[r2SCAN+rVV10 with spin–orbit coupling] As_W point defect in suspended monolayer 2H-WSe2 (remark: such values missed their lab check): double acceptor level (2−/−) above Ev = 1.87 eV, double acceptor level (2−/−) below Ec = -0.45 eV, vacuum-referenced (-1/-2) charge transition level = -3.22 eV
[r2SCAN ΔSCF on r2SCAN+rVV10 geometries] hydroxylated (0001) surface of hexagonal La2O3 with 10.0 OH groups per nm², surface O atom (bonded to 3 La, and to Al of the adsorbate; 0.7 Å below the adsorbate-free surface's top heavy atom) beside the adsorbed product of the step O-AlMe(OiPr)* + H2O → O-Al(OH)(OiPr)* + CH4 (earlier: AlMe2(OiPr) monomer binds at O-H and loses Me as CH4), surface concentration Γ = 0.83 nm⁻² (remark: its lab check passed, but had no case like this; one of several forms of this termination; the surface is metastable, as it has a lower form; the substrate's O line converged slowly; the product may have lower forms): O 1s XPS shift due to initial-state effects, measured from the substrate's own peak = 0.18 eV
[GGA-PBEsol] RuAl (ruthenium aluminide) (Pm-3m, No. 221), kink in the [1-11]-directed step bounding the (110) terrace, non-reconstructed vicinal (10 7 -2), kinks 12.0 Å apart, terraces 8.9 Å wide, Al-poor kink (ΔN_Al = −0.5 vs. crystal plus terraces), Ru site with CN = 9 (cutoff 3.09 Å): displacement Δz from the ideal bulk site along the outward normal of the vicinal surface = -0.14 Å, mean bond strain with respect to the bulk crystal = -1.8 %, centroid of the occupied d-projected DOS with respect to EF = -1.97 eV
[LAK on r2SCAN geometries] In-Zn-O in the amorphous phase (In:Zn at. ratio 2:1), O atom (bonded to 2 In and 2 Zn; 2.92 Å from the defect) at an O vacancy (charge +2; the missing O was bonded to 4 In; nearest metals In at 2.4 Å, In at 2.4 Å, In at 2.7 Å, In at 2.9 Å and Zn at 3.6 Å) (remark: such values missed their lab check; a learned potential made the glass): ¹⁷O quadrupole coupling constant (C_Q) = 3.78 MHz
[rev-vdW-DF2//r2SCAN+rVV10] otherwise clean AlN(10-10) surface, reaction SiH3* → SiH2* + H* (decomposition of an adsorbed fragment; the group's H moves to a surface Al atom that is three or more bonds from its site, and its Si atom bonds to a surface N atom that is two bonds from its site) at two bonded surface atoms (Al-H and N-SiH3), cell area 1.23 nm² (remark: not checked against measurements): ΔEr = 0.93 eV
[r²SCAN] In-Ga-O in the amorphous phase (In:Ga at. ratio 1:2), O atom (bonded to 2 In and 1 Ga; 3.37 Å from the defect) at an O vacancy holding one H (charge -1; as H on metal; the missing O was bonded to 2 In and 2 Ga; nearest metals In at 1.8 Å, Ga at 2.0 Å, In at 2.1 Å, Ga at 2.5 Å and Ga at 3.7 Å) (remark: not checked against measurements; a learned potential made the glass; metals trap two of the electrons, and in HSE06 such forms are almost never as stable as charge +1; without the cell's charged background, about 0.2 eV higher per unit of positive charge; with the core hole its sign may differ): initial-state oxygen 1s core-electron binding energy minus its mean value in the film without defects = 0.04 eV, initial-state chemical shift of the O 1s XPS binding energy from the same atom's defect-free value = -0.31 eV
[r2SCAN+rVV10] α-cristobalite SiO2(101) with 4.9 single silanols per nm², reaction O-SiH2(NHtBu)* + O3 → O-SiH(NHtBu)(OOOH)* (oxidant's insertion; following O-H* + SiH2(NHtBu)2 → O-SiH2(NHtBu)* + tBuNH2; the grafted Si is bonded to one O of the surface), 1.63 nm² cell: ZPE shift of the forward reaction barrier, from the adsorbed state = -0.05 eV, zero-point correction to ETS, with the separated reactants as the zero of energy = -0.02 eV, zero-point correction to E_ads before reaction = 0.03 eV, change in the product's energy relative to the separated reactants on including ZPE = 0.16 eV
[ωB97X-D3(BJ)] gas-phase oxidative addition Rh(hfac)(CO)2 + HI → RhH(hfac)I(CO)2, hfac: hexafluoroacetylacetonate: activation entropy ΔS‡ at 298 K and 1 bar for the singlet pathway from isolated reactants = -152.7 J/(mol K), zero-point energy correction to the activation enthalpy from separated reactants (singlet pathway) = 2.1 kJ/mol
[r2SCAN with HSE06 band edges] α-quartz germania (P3121, No. 152), Pt_i defect (remark: a lower state may be missing; spin-orbit coupling matters here, and is left out; less sure for a partly filled d or f shell; an unsure finite-size correction; the host's gap may be too narrow): triple donor level (2+/3+) above Ev = 1.06 eV, triple donor level (2+/3+) below Ec = 4.42 eV
[HSE06 on r2SCAN geometries] amorphous In-Ga oxide (In:Ga = 2:1), O atom (bonded to 4 In; 3.12 Å from the defect) at an O vacancy holding one H (charge +1; as H on metal; the missing O was bonded to 2 In and 1 Ga; nearest metals In at 1.9 Å, Ga at 2.0 Å, In at 2.5 Å, In at 3.4 Å and In at 3.4 Å) (remark: such values missed their lab check; a learned potential made the glass; the sign means little, as η is near 1): ¹⁷O quadrupole coupling constant (C_Q) = -1.87 MHz
[optB88-vdW on rev-vdW-DF2 geometries] adsorbate-free Pt(111) surface, ordered monolayer of the carboxylic acid C8H8O2 (R-COOH → RCOO* + ½ H2, R = benzyl), molecules packed at 4.28 per nm², 2 to a cell (remark: this kind of calculation missed its lab check; such changes were mostly too negative; noisy by about 0.05 eV): overlayer-induced change in work function ΔW = -1.68 eV
[HSE06-D3(BJ)//r2SCAN+rVV10] H-covered Si(111), reaction SnH4(g) + H* → SnH3* + H2(g) (exchange with a surface group; the molecule's Sn atom gives one of its own H atoms to the leaving group, and takes the surface's) at a surface Si atom, 1.15 nm² cell (remark: not checked against measurements): reactant Ead (negative for exothermic adsorption) = -0.25 eV, E_rxn (non-interacting reactants to non-interacting products) = -0.64 eV, pre-desorption reaction energy E_rxn (vs. separated reactants) = -0.64 eV, energy cost of releasing the product molecule from the surface into the gas phase = 0.00 eV